Crystal; Space group; Case; Method; Remark; Result
CdZn2Te3; P3m1; As replacing Te (next to 1 Cd and 3 Zn), 8.33% As-doped; PBE; -; "lattice constant a 4.413 Å; lattice constant c 11.01 Å; mean distance from the doped site to its 4 nearest neighbours 2.496 Å; change in volume per atom -2.364 %"
Mg14ZnGa; Amm2; Ag replacing Mg (site 7 of 7), 1 of 28 replaced; PBE; -; density of states within about 0.4 eV of the Fermi level 0.389 states/eV per atom
InGaSSe; R3m; N replacing S (next to 3 In), 1 of 8 replaced; LDA; doubtful: it includes the strain energy of another functional's geometry; substitution energy 2.51 eV
TaNb2C3; P-3m1; Mo replacing Nb, 1 of 8 replaced; PBEsol; -; substitution energy 1.45 eV
sodium nitrite(010) surface; Imm2; 13.7 Å thick film; r²SCAN; -; ionization energy 6.58 eV
WMoTe4; Pmma; 2D form, 2 monolayers; rev-vdW-DF2; doubtful; mean electron effective mass 0.57 m_e
strontium disilicide(11-20) surface; R-3m; 9.7 Å thick film; PET-MAD-S 1.6 (machine-learned potential); -; surface energy 0.99 J/m2
LiC6(10-10) surface; P6/mmm; 11.2 Å thick film; SevenNet-0 (machine-learned potential); -; surface energy 3.19 J/m2